HISS gives a Ge dangling bond (backed by three O) with B in place of the Ge near the interface of GeO2 on Ge(001) (at a depth of 3.6 Å in amorphous GeO₂ from interface 2) (remark: one site in one model; a nearby site is lower; a lower state of another sort isn't counted; not checked against measurements) a passivation reaction energy (negative if exothermic) exchanging atoms with α-rhombohedral B and Ge (Fermi level at mid-gap of Ge) of -3.74 eV.